First-principles data

HfO2:Nb (5 nm, uncomplexed Nb) on SiO2 (3.8 nm); VASP (HSE06 single points, Freysoldt); BE 0.000 eV; MW 2.65 V; log10 retention time (s) 11; base-10 logarithm of the erase time t_erase in s -0.816
N2/NaF(001) adsorption system at a substrate strain of −1%; PySCF (PBE0-D3 in an embedded cluster); BE 0.0763 eV